Simulation summary

Crystal; System; Method; Remark; Shortest distance from the molecule's Hf to an inhibitor's C [Å]; Elevation of the precursor's Hf above the highest non-hydrogen atom of the undisturbed layer [Å]; net Bader charge of the adsorbed molecule [e]
bare Cu(111); "HfCl4 adsorbed on a full inhibitor layer of phenylphosphonic acid (bound by PhPO3H2 → PC6H6O3* + ½ H2; 4.7 per nm²), less one molecule per cell,, 1.48 nm² cell"; r2SCAN+rVV10; it binds more strongly between the inhibitors; 3.13; 1.1; -0.03
bare Ru(0001); "HfCl4 adsorbed on a full inhibitor layer of 1,3-diisopropylimidazol-2-ylidene (bound by IiPr → C9H15N2* + ½ H2; 1.9 per nm²), 1.57 nm² cell"; r2SCAN+rVV10; -; 3.69; 2.3; -0.09